Simulation summary

m-hafnium oxide, threefold O site
functional: r2SCAN
interatomic distance between O and the closest other O atom: 2.52 Å
longitudinal force constant between O and its nearest O neighbour: 4.9 eV/Å²
pair distance r(O–O) for the 2nd closest O atom: 2.56 Å
k_stretch(O–O) for the 2nd nearest O: 4.6 eV/Å²